First-principles data

[r2SCAN] SrTaO2N (space group C2221): average QTAIM charge of Sr = 1.60 e, average QTAIM charge of Ta = 2.83 e, average QTAIM charge of O = -1.38 e, average QTAIM charge of N = -1.67 e